ScTi5Fe6 [Immm] was studied in DFT (r2SCAN), where its reflectance at 450 nm equals 59 %, its reflectance at 550 nm equals 59 %, its reflectance at 633 nm equals 59 % and its reflectance at 650 nm equals 59 %.
Within DFT (r2SCAN), tetragonal ScFeRhSi2 [I-4m2] is found to have a D(E_F) of 0.43 per eV per atom.